DFT results

crystal & space group & system & theory & remark & result \\
\hline
HCl* to Cl* + H* step over Si-terminated NbSi2(10-12) pre-covered by O at 13.7 per nm² & - & 1.53 nm² cell & rev-vdW-DF2 & this method missed its lab check on clean surfaces' barriers; the surface itself rearranges; the layer rearranges into a lower form than its reference; an adsorbed state may be short-lived; only a state on top of the layer, and a chemisorbed one may have been missed; the layer has a lower arrangement that the search missed; counts from the reactant's rearranged layer; the top may be too high, as its layer is in a higher form than the reactant's; may include a further rebuilding of the surface; a lower path, on which other bonds change too, may exist; no saddle, as the path falls straight to the products & energy of the proposed path's top above the adsorbed reactant 0.11 eV \\
the gas-phase ligand exchange SiHCl(CH3)2 + SiH4 → SiH2ClCH3 + SiH3CH3 & - & - & transition-state theory with Eckart tunneling on ωB97M-V//ωB97X-D3(BJ) & not checked against measurements & log10 of the reaction probability per collision (100 °C, high-pressure limit) -43.3; log10 of the reaction probability per collision (200 °C, high-pressure limit) -35.2; log10 of the reaction probability per collision (300 °C, high-pressure limit) -29.9; log10 of the reaction probability per collision (400 °C, high-pressure limit) -26.2 \\
CuAu-type GaInAs2 & - & Sb substitutional on Ga (SbGa), an ordered alloy, in its lowest form at each charge & r²SCAN & not checked against measurements & relaxation volume (charge +1, Fermi level at the valence band top) 20.7 Å³; relaxation volume (charge +1, Fermi level at the conduction band bottom) 36.1 Å³; slope of the formation energy with tensile biaxial strain in the (001) plane (charge +1, Fermi level at the valence band top) -130 meV/%; slope of the formation energy with tensile strain under uniaxial stress along [100] of the tetragonal cell (charge +1, Fermi level at the valence band top) -64 meV/% \\
c-silicon & - & Bi-vacancy complex (VSi–BiSi), charge 0, spin 1/2, about Cs symmetry, nucleus: Si with 4 Si at 2.36 Å, 3.83 Å from the atom with the most spin, mean of 2 alike & r²SCAN on HSE06 geometries & the ground state is unsure; may be spin-contaminated; the isotropic part lacks core polarization & isotropic ²⁹Si hyperfine coupling a -25.7 MHz; axial ²⁹Si hyperfine coupling b (A∥ = a + 2b) -4.34 MHz \\
Ta (tantalum metal) & #229 & randomly distributed F interstitials, 12.0 per 100 lattice sites & GGA-PBEsol & not fully relaxed & root-mean-square displacement of the atoms from their lattice sites 0.22 Å; largest principal strain against the perfect crystal at equal volume (in any cell, uncertain by up to 2 points) 0.8 %; mean number of Ta neighbors of an interstitial 4.6 \\
GaN & P63mc & recoiling Ga atom, wurtzite structure, bonded to 4 N, 192-atom cell at 0 K, kicked about 3° off [0001], 3° from pointing at a bonded neighbour, on a line that passes 0.1 Å from the N atom 1.9 Å ahead, one trajectory after a recoil of 42.8 eV & r²SCAN molecular dynamics & - & potential energy over the perfect crystal's (at 58.2 fs) 27.51 eV; potential energy over the perfect crystal's (at 86.02 fs) 31.00 eV; potential energy over the perfect crystal's (at 129.56 fs) 29.47 eV; potential energy over the perfect crystal's (at 195.35 fs) 20.94 eV; potential energy over the perfect crystal's (at 290.55 fs) 22.28 eV; potential energy over the perfect crystal's (at 434.49 fs) 17.86 eV \\
bare wurtzite ZnO(10-10) & - & ordered monolayer of C6H6O (R-OH → RO* + H*, R = phenyl, H* on a surface anion), 3.98 molecules per nm², 2 per cell & BEEF-vdW on rev-vdW-DF2 geometries & this kind of calculation missed its lab check; such changes were mostly too negative & change in work function on coating (the step in the vacuum level, with no band bending) 0.01 eV \\
wurtzite-phase Al0.67Sc0.33N (0001) layer between two grounded Ti-terminated TiN (111) contacts & - & 8 cation planes thick, ordered alloy with zigzag chains of the rarer cation, rock-salt TiN strained to fit the film, abrupt single-domain model, with 1 N removed and 1 O added for each outermost cation at its top interface & PBEsol with a finer k-mesh on r²SCAN+rVV10 geometries & not checked against measurements; the electrode is strained by up to 5.6% & energy difference between the polarities (polarized up minus down) -1.11 J/m² \\
aqueous reaction of HCl with TiF3-NH2 (a model cluster for the oxidised surface of titanium nitride) that breaks the Ti–N bond & - & 3 further explicit waters, etchant at 1 mol/L, its parts already together, a path on which the metal first binds the new group & PBE0-D3(BJ)/SMD//B3LYP-D4 & this method missed its lab check; includes the metal's uptake of water; the metal may hold too few waters & Gibbs energy of the reactant complex relative to the separated reactants (25 °C) -97.3 kJ/mol; Gibbs energy of the first transition state relative to the separated reactants (Ti-Cl forms and H transfer, 25 °C) -51.1 kJ/mol; Gibbs energy of the intermediate relative to the separated reactants (with the bond whole and a new group other than water on the metal, 25 °C) -100.2 kJ/mol; Gibbs energy of the second transition state relative to the separated reactants (Ti-N breaks, 25 °C) -38.7 kJ/mol; Gibbs energy of the product complex relative to the separated reactants (25 °C) -116.2 kJ/mol \\
dissociation of adsorbed RuOF4 into adsorbed RuOF3 and F on F-precovered Ru(0001) (11.8 F atoms per nm²) & - & 1.02 nm² cell & harmonic transition-state theory on optB88-vdW//rev-vdW-DF2 & the same calculation in rev-vdW-DF2 missed its lab check on clean surfaces' barriers; may be too fast, as any rise to the separated fragments isn't counted & log10 of the forward rate constant in s⁻¹ (200 °C) -2.1; log10 of the forward rate constant in s⁻¹ (300 °C) 0.0; log10 of the forward rate constant in s⁻¹ (400 °C) 1.4; log10 of the reaction probability per collision from the gas (300 °C, if the layer doesn't block it) -13.1 \\
rearranged form of amorphous Si3N4 with F and NH & - & one impact of a neutral 25 eV Ne atom, incident along the normal, on a line that passes 1.77 Å from H 0.7 Å above the top and 1.30 Å from N at the top, slab at 0 K, depths below the host's highest atom, negative above it & r²SCAN molecular dynamics & one trajectory, not a mean; a learned potential made the glass & gain in potential energy (at 26.5 fs) 12.62 eV; gain in potential energy (at 36.4 fs) 11.11 eV; gain in potential energy (at 53.6 fs) 12.51 eV; gain in potential energy (at 70.6 fs) 10.38 eV; gain in potential energy (at 88.8 fs) 9.02 eV; gain in potential energy (at 106.4 fs) 9.77 eV \\
clean ZnS(110) in the B3 (zinc-blende) structure & - & etch step HF(g) → F (on 1 Zn) + H (on 1 S), with the surface's Zn-S parted (HF splitting its H-F bond, starting over Zn and S), 1.22 nm² cell & ωB97M-V//r²SCAN+rVV10 & not checked against measurements & activation barrier (from the adsorbed state) 1.04 eV; transition-state energy (relative to the separated reactants) 0.46 eV \\
(01-12) CrF3 at the fivefold site & - & reaction Cr(acac)2* + F* → Cr vacancy + CrF(acac)2(g) at a top Cr atom (originally bonded to 5 F), 1.27 nm² cell & RPBE//r²SCAN+rVV10 & not checked against measurements; a state may be metastable; crowded by its periodic images; includes a rearrangement of the surface & desorption energy of the etch product 1.41 eV \\
2H-aluminum nitride & - & defect pair of a Ge substitutional on Al and a Ga substitutional on Al (GeAl–GaAl), charge -1, atom: Ge with 3 N at 2.01 to 2.02 Å, part of the defect & r²SCAN & - & Bader charge of Ge (ground state) 1.00 e \\
monoclinic ZrO2 & P21/c & Nb on Zr's site next to a vacancy of Zr, charge -3, atom: Nb with 7 O at 1.81 to 2.40 Å, part of the defect & PBEsol ΔSCF on r²SCAN geometries & such values missed their lab check, which had only other elements & core-level Nb 3d binding-energy shift (relative to Nb on Zr's site at charge +1) -1.08 eV \\
amorphous In-Ga-Zn oxide (In:Ga:Zn = 1:2:1) & - & O atom (bonded to 3 Ga; 3.26 Å from the defect) at an O vacancy holding two H (charge +2; as one H on metal and a hydroxyl; the missing O was bonded to 2 Ga and 1 Zn; nearest metals Ga at 1.7 Å, Zn at 2.1 Å, Ga at 2.9 Å, Ga at 3.1 Å and Zn at 3.3 Å) & r²SCAN & such values missed their lab check; a learned potential made the glass; includes a lasting rearrangement of the glass & quadrupole coupling C_Q of ¹⁷O 4.06 MHz; field-gradient asymmetry η 0.50 \\